First-principles data

compound; space group; system; method; result
Ni3Ga2Se2; R-3m; -; PET-OMat-S (machine-learned potential); lowest optical phonon at the zone centre (negative if imaginary) 20.86 cm⁻¹
okayamalite (B2Ca2O7Si); -; -1% uniaxial strain along [100]; PBEsol; theoretical smallest direct gap 6.034 eV